First-principles data

Crystal  System  Method  Remark  Result
ligand-exchange pathway from TaH3Cl2 + AlH3 to TaH4Cl + AlH2Cl in the gas phase  -  ωB97X-D3(BJ)  -  molar reaction entropy Δ_rS at T = 298 K and p = 1 bar 19.7 J/(mol K); vibrational zero-point term in Δ_rH -2.5 kJ/mol
gas-phase reaction HfCl4 + SiF(OSiH3)3 → HfCl3F + SiCl(OSiH3)3  second reactant: a molecular model of a fluoride; surface modeled: silica  ωB97X-D3(BJ)  -  molar reaction entropy Δ_rS at T = 298 K and p = 1 bar 22.2 J/(mol K)
reaction of RuH(O)F3 with H2 to form RuH2(O)F2 and HF in the gas phase  -  ωB97X-D3(BJ)  a species has a lower, rearranged form  molar reaction entropy Δ_rS at T = 298 K and p = 1 bar 26.1 J/(mol K); vibrational zero-point term in Δ_rH 10.9 kJ/mol
reaction of SiH2I2 with PH3 to form PH2SiH2I and HI in the gas phase  -  ωB97X-D3(BJ)  -  molar reaction entropy Δ_rS at T = 298 K and p = 1 bar 2.1 J/(mol K); vibrational zero-point term in Δ_rH -4.2 kJ/mol